DFT results

[isotropic Eliashberg theory in r2SCAN] VMoB2 (Amm2): isotropic Eliashberg T_c = 1.2 K
[isotropic Eliashberg theory in r2SCAN] Mg2RuSi2 (C2/m): isotropic Eliashberg T_c = 0.2 K